{"compound": "Fe3Pt2Ni3", "space_group": "P4mm", "system": "uniaxial [110] strain of -4.5%", "method": "PBEsol", "net magnetization [Bohr magnetons per atom]": 1.33}
{"compound": "wurtzite ZnSe", "space_group": "P63mc", "method": "r2SCAN", "computed band-gap energy [eV]": 1.92, "expt.": "band gap = 2.83 eV (wurtzite, 300 K, direct)"}
{"compound": "HfSnTe2Se2", "space_group": "C2", "system": "uniaxial [100] strain of +0.75%", "method": "PBE", "me* [mₑ]": 0.59}
{"compound": "cubic CoGe", "system": "2 GPa", "method": "LDA", "remark": "without LO-TO splitting", "highest phonon wavenumber at q = 0 (without LO–TO splitting) [cm⁻¹]": 309}
{"compound": "Pd2GeSi", "space_group": "Pmn2_1", "method": "PET-OMat-S (machine-learned potential)", "cell volume per atom [Å^3/atom]": 15.8}
{"compound": "matlockite-type BaFI", "space_group": "P4/nmm", "system": "uniaxial [110] strain of -2.25%, laterally clamped", "method": "PBE", "remark": "doubtful", "mh* (harmonic average over directions) [mₑ]": 0.968}
{"compound": "Ag9In2Sn", "space_group": "P-3m1", "method": "RPBE", "remark": "doubtful: it includes the strain energy of another functional's geometry", "heat of formation [eV/atom]": 0.01}
{"compound": "2H-WSe2", "system": "ε_biax = -3.6% in the (0001) plane", "method": "PBE+D3(BJ)", "wavenumber of the lowest-lying optical phonon at the Brillouin zone centre (negative if imaginary) [cm⁻¹]": 28.32}